a-In–Ga–Zn–O with cation ratio In:Ga:Zn = 2:1:1, 12 non-hydroxyl O atoms (those within 4 Å of the defect) at interstitial H (charge -1; as a hydroxyl; nearest metals Zn at 2.5 Å, Zn at 2.6 Å, In at 2.6 Å, In at 2.8 Å and Ga at 2.8 Å); r2SCAN (remark: not checked against measurements; a learned potential made the glass; metals trap two of the electrons, and in HSE06 such forms are almost never as stable as charge +1; includes a lasting rearrangement of the glass; without the cell's charged background, about 0.2 eV higher per unit of positive charge); mean initial-state chemical shift in O 1s binding energy with respect to the same sites in the defect-free host 0.07 eV